First-principles data

[r²SCAN] Be3N4Te [I-42m]: ρ = 4.80 g/cm3, crystal binding energy relative to isolated atoms = 4.59 eV atom⁻¹
[r²SCAN] LiGaSe2 [Pna21]: bulk modulus B = 39 GPa
[r²SCAN] MgPt7 [Fm-3m]: modulus of rigidity (G) = 72 GPa, E-modulus = 196 GPa
[r²SCAN] LiSr5GdMg5O12 [P-1]: bulk modulus B = 113 GPa
[r²SCAN] Hf6Os4Au3 [I4/mmm]: total magnetic moment per atom = 0.00 μ_B/atom
[r²SCAN] K7AgSi4O12 [Pm], (001) facet (remark: perhaps lowered by a distortion): surface formation energy = 0.45 J/m^2
[HSE] BiCuS2 [Pnma]: computed bandgap = 1.31 eV; vs observed: band gap = 1.65 eV (approximate value)
[HSE] Al8C3N4 [R3m]: computed smallest direct band-gap energy E_g,dir = 1.84 eV